ωB97X-D3(BJ) run on gas-phase reaction Hf(CH3O)(MeCp)2(CH3) + SiH(NH2)3 → HfH(CH3O)(MeCp)(CH3) + Si(NH2)3(cyclo[C(CH3)CHCHCHCH]), second reactant: a molecular model of a hydride on nitride; surface modeled: silicon nitride finished: Hf-C distance (reacting bond in the first reactant) = 2.50 Å, Hf-C Mayer bond order (reacting bond in the first reactant) = 1.63, Hirshfeld charge on the Hf in the first reactant = 0.56 e, Si-H distance (reacting bond in the second reactant) = 1.49 Å, Si-H Mayer bond order (reacting bond in the second reactant) = 0.95, Hirshfeld charge on the Si in the second reactant = 0.42 e
ωB97X-D3(BJ) run on transition state of the gas-phase reaction Hf(CH3)2Cp2 + SiCl(OSiH3)3 → Hf(CH3)2CpCl + Si(OSiH3)3(cyclo[CHCHCHCHCH]), singlet path, step 1 of 2; second reactant: a molecular model of a chloride; surface modeled: silica finished: Hf-C distance (bond that the reaction breaks) = 2.51 Å, Hf-C Mayer bond order (bond that the reaction breaks) = 1.25, Si-Cl distance (bond that the reaction breaks) = 2.78 Å, Si-Cl Mayer bond order (bond that the reaction breaks) = 0.33, Hf-Cl distance (bond that the reaction forms) = 4.68 Å, Hf-Cl Mayer bond order (bond that the reaction forms) = 0.00
ωB97X-D3(BJ) run on gas-phase reaction Hf(CH3O)(MeCp)2(CH3) + cyclo[NHSiH2NHSiH2] → Hf(NHSiH2NHSiH2(cyclo[C(CH3)CHCHCHCH]))(CH3O)(MeCp)(CH3), second reactant: a molecular model of a silazane ring of two Si; surface modeled: silicon nitride (remark: the new group bends back onto the metal, which a surface may not allow) finished: Hf-C distance (broken bond, in the product) = 5.24 Å, Hf-C Mayer bond order (broken bond, in the product) = 0.00, Hf-N distance (new bond in the product) = 2.11 Å, Hf-N Mayer bond order (new bond in the product) = 0.89, Si-C distance (new bond in the product) = 1.93 Å, Si-C Mayer bond order (new bond in the product) = 0.83